Compound	Space group	Functional	Result
Ho4Sb3	I-43d	r2SCAN+rVV10	optical absorption per unit volume of a small spherical particle in water between 400 and 700 nm 15 μm²/μm³; optical absorption per unit volume of a small spherical particle in water between 700 and 1350 nm 9.2 μm²/μm³
BaSnOTe	Pnma	r2SCAN+rVV10	Vzz(O) 6.66 ×10²¹ V/m²; asymmetry parameter of the electric field gradient at O 0.05; unsigned quadrupole coupling constant (QCC) of O 4.12 MHz; highest pure quadrupole resonance frequency of oxygen 1.24 MHz; Vzz(Te) -14.6 ×10²¹ V/m²; asymmetry parameter of the electric field gradient at Te 0.13
CaMg2MoN4	Pmn21	r2SCAN	mean Ca Bader volume 12.9 Å³; mean Mg Bader volume 5.4 Å³; mean Mo Bader volume 11.7 Å³; mean N Bader volume 19.0 Å³
Ca12Pd6Bi	Im-3	r2SCAN	wavelength at the reflectance minimum 610 nm; minimum reflectance of the dip 42 %
CaYCuZn	F-43m	r2SCAN	volume per atom 22.1 Å³/atom
Lu2SeS2	Immm	r2SCAN+rVV10	volume per atom 25.2 Å³/atom
ZrNi9Sn2	P4/mmm	r2SCAN	Vzz(Zr) 2.31 ×10²¹ V/m²; asymmetry parameter of the electric field gradient at Zr 0.00; unsigned quadrupole coupling constant (QCC) of Zr 9.83 MHz; highest pure quadrupole resonance frequency of zirconium 2.95 MHz; Vzz(Sn) 0.44 ×10²¹ V/m²; asymmetry parameter of the electric field gradient at Sn 0.00
K6AgSn2	R-3m	r2SCAN	closest Ag–Sn contact distance 2.72 angstrom; closest K–Sn contact distance 3.57 angstrom; closest K–Ag contact distance 3.69 angstrom
NaPbMnCl6	C2	r2SCAN+U+rVV10	Pb 6s orbital occupancy per atom 1.9; VBM-referenced center of mass of the occupied Pb 6s partial DOS -6.11 eV; Pb 6p orbital occupancy per atom 1.2; Mn 3d orbital occupancy per atom 5.0; VBM-referenced center of mass of the occupied Mn 3d partial DOS -3.85 eV; Cl 3p orbital occupancy per atom 5.5
Ca2Ni3Ga9	C2/c	r2SCAN	density of states at the Fermi level 0.17 per eV per atom
C32H34N4O10	P-1	r2SCAN+rVV10	energy offset between the first and second valence bands 0.00 eV
La2ScZrO	P4/mmm	r2SCAN	elastic modulus c11 117 GPa; elastic modulus c12 14.8 GPa; elastic modulus c13 47.2 GPa; elastic modulus c33 159 GPa; elastic modulus c44 50.7 GPa; elastic modulus c66 36.7 GPa
Ce2GdRu2	C2/c	r2SCAN	volume per atom 23.1 Å³/atom
Rb3Bi2ScS6	C2/m	r2SCAN+rVV10	energy offset between the first and second valence bands 0.36 eV
La2Ni3Ga4Al	P-4m2	r2SCAN	absorptive part of the interband relative permittivity at 0.5 eV 68; absorptive part of the interband relative permittivity at 0.75 eV 44; absorptive part of the interband relative permittivity at 1 eV 32; absorptive part of the interband relative permittivity at 1.25 eV 23; absorptive part of the interband relative permittivity at 1.5 eV 22; absorptive part of the interband relative permittivity at 2 eV 15
Hf3Zr4Fe2	P-1	r2SCAN	theoretical band gap Eg 0.00 eV